{"formula": "SnSiGe2", "sg": "Amm2", "case": "Sb atom occupying a Si lattice site, substitution level 1/8", "xc": "PBEsol", "remark": "doubtful", "substitution energy [eV]": 0.42}
{"formula": "Ta2CuS4", "sg": "P3m1", "case": "C atom occupying a S lattice site (site 4 of 4), substitution level 1/16", "xc": "r²SCAN+D3(BJ)", "substitution energy [eV]": 4.08}
{"formula": "Sr3PdP4", "sg": "Immm", "case": "Ba atom occupying a Sr lattice site (8-fold site), substitution level 1/12", "xc": "SevenNet-0 (machine-learned potential)", "substitution energy [eV]": 0.08}
{"formula": "VCrB2", "sg": "Amm2", "case": "Mo substituting for V, 1 in 7", "xc": "r²SCAN-L", "remark": "doubtful: it includes the strain energy of another functional's geometry", "substitution energy [eV]": 1.04}
{"formula": "Hf5Si4", "sg": "P41212", "case": "As atom occupying a Si lattice site (site 1 of 2), substitution level 1/16", "xc": "SG4", "remark": "doubtful: it includes the strain energy of another functional's geometry", "substitution energy [eV]": -0.23}
{"formula": "InGa5N5Sb", "sg": "P3m1", "case": "P substituting for N (site 3 of 5), 1 in 15", "xc": "SOGGA", "remark": "doubtful: it includes the strain energy of another functional's geometry", "substitution energy [eV]": 0.89}
{"formula": "In4GaAl2N7", "sg": "Cm", "case": "Pb substituting for In (site 1 of 4), 1 in 8", "xc": "r²SCAN+rVV10", "remark": "doubtful: it includes the strain energy of another functional's geometry", "substitution energy [eV]": 2.45}
{"formula": "Ag2Zn7", "sg": "P-31m", "case": "Cd atom occupying an Ag lattice site, substitution level 1/6", "xc": "LAK", "remark": "doubtful: it includes the strain energy of another functional's geometry", "substitution energy [eV]": 0.33}